First-principles data

r²SCAN run on chlorine incorporated in place of oxygen in an amorphous In-Zn-O network (In-to-Zn ratio of 2 to 1) (remark: a learned potential made the glass; not checked against measurements) finished: standard deviation over sites of the reaction energy of filling the O vacancy (from ½Cl2, charge +2 when empty and +1 when filled, Fermi level at the conduction band minimum) = 0.93 eV
B3LYP-D4/C-PCM with no outer waters run on aqueous [MoOF(OH)2(H2O)2] complex, distorted octahedral geometry, doublet spin state finished: highest harmonic wavenumber = 3834 cm-1
ωB97M-V//ωB97X-D3(BJ) run on SnH2(OH)⁻ + H dissociation channel of isolated SnH3(OH)⁻ (remark: not checked against measurements; the ion is at best metastable) finished: dissociation energy at 0 K = 0.99 eV
RPBE//rev-vdW-DF2 run on dissociation of adsorbed CH3CH(CH3)CH3 into adsorbed CH3C(CH3)CH3 and H on Ru(0001) (remark: not checked against measurements) finished: reaction energy (each species adsorbed separately) = 0.67 eV
r2SCAN + Landauer transport run on W at the Σ5 (210)[001] symmetric tilt grain boundary in bcc Mo, substituting for Mo, 1.13 solute atoms per nm² (remark: this method missed its lab check on pure metals' clean boundaries; the solute hardly binds there; the solute's site lies off the boundary plane; may not be converged) finished: specific resistance added to the clean boundary's = 0.005 fΩ m², specific resistance = 0.951 fΩ m², mean electron reflection probability = 53.5 %, Landauer conductance per area = 0.5631 ×10¹⁵ S/m²
HISS run on an O vacancy near the interface of SiO2 on Si0.75Ge0.25(001) strained to Si, 4.5 Å into the amorphous SiO2 from interface 2, at a site bonded to 2 Si, Fermi level at the VBM of Si0.75Ge0.25, against O2 molecules (remark: one site in one model; not converged with the cell's size; not checked against measurements) finished: formation energy (charge +2) = 8.19 eV
HSE06 on r2SCAN geometries run on a-InGaZnO4 (cooling rate 270 K/ps), O atom (bonded to 1 In and 2 Ga; 3.39 Å from the defect) at interstitial H (charge -1; as H on metal; nearest metals Ga at 1.6 Å, Zn at 2.5 Å, Zn at 2.8 Å, Ga at 3.1 Å and Ga at 3.2 Å) (remark: such values missed their lab check; a learned potential made the glass; usually not the lowest form at this charge) finished: quadrupole coupling C_Q of ¹⁷O = 5.05 MHz
r2SCAN+rVV10 run on (001)-oriented ferroelectric KNbO3 film (P4mm) sandwiched between short-circuited TiC(001) electrodes, 17 cation planes thick, ending in KO, rock-salt TiC strained to fit the film, abrupt single-domain model, planes counted from the interface that the polarization points away from (remark: not checked against measurements; the electrode is strained by up to 8.1%) finished: density of states at the Fermi level in cation plane 7 = 0.00032 per eV per cation, density of states at the Fermi level in cation plane 8 = 0.036 per eV per cation, density of states at the Fermi level in cation plane 9 = 0.0010 per eV per cation, density of states at the Fermi level in cation plane 10 = 0.11 per eV per cation, density of states at the Fermi level in cation plane 11 = 0.0026 per eV per cation, density of states at the Fermi level in cation plane 12 = 0.23 per eV per cation
r²SCAN run on Ta (Im-3m), under a constant hydrostatic tension of 2 GPa, in tension along [111], other stresses relaxed, stress and strain counted from the hydrostatic state (remark: the structure may change to another form before the highest stress; past the first instability in r2SCAN) finished: transverse strain (perpendicular to the load and to [1-10], at 35% tensile strain) = -8.2 %, transverse strain (perpendicular to the load and to [1-10], at 37.5% tensile strain) = -8.6 %, transverse strain (perpendicular to the load and to [1-10], at 40% tensile strain) = -9.1 %, transverse strain (perpendicular to the load and to [1-10], at 42.5% tensile strain) = -9.7 %
one-shot HSE06 on r2SCAN+rVV10 orbitals and geometries run on polar o-phase (Pca21) HfO2 (011) film with 6 layers of metal ions and vacuum on both sides, polar c axis, OH⁻ groups added to the positive face and H⁺ ions to the negative face, 1 of each per 37 Å² surface cell (remark: this method missed its lab check; sensitive to the arrangement of H; the k-mesh can miss a band edge) finished: ionisation energy (from the bulk band edge, polarization's positive face) = 8.20 eV, ionisation energy (from the bulk band edge, polarization's negative face) = 7.02 eV
r2SCAN+rVV10//rev-vdW-DF2 run on the reaction CH2CHCH* → CHCHCH* + H* on Si-terminated tetragonal MoSi2(112) (remark: the same calculation in rev-vdW-DF2 missed its lab check) finished: activation barrier from the adsorbed reactant = 1.51 eV
HSE run on regular Si-Si bond near the SiO2/Si(001) interface (model 3), d = 1.6 Å into Si from interface 1, site coordinated by 1 O and 3 Si atoms (remark: one site in one model) finished: net spin moment (charge state 0) = 0.00 μB, shortest distance across the vacancy, Si-Si (charge state 0) = 2.34 Å